[LAK on r²SCAN geometries] a-InGaZnO4 at a low density of 5.24 g/cm³, O atom (bonded to 1 In, 1 Ga and 1 Zn; 2.85 Å from the defect) at an O vacancy holding one H (charge -1; as H on metal; the missing O was bonded to 1 Ga and 2 Zn; nearest metals Zn at 1.3 Å, Zn at 1.6 Å, Ga at 1.7 Å, In at 3.1 Å and Zn at 3.5 Å) (remark: such values missed their lab check; a learned potential made the glass; metals trap two of the electrons, and in HSE06 such forms are almost never as stable as charge +1): ¹⁷O quadrupolar coupling constant C_Q = 4.97 MHz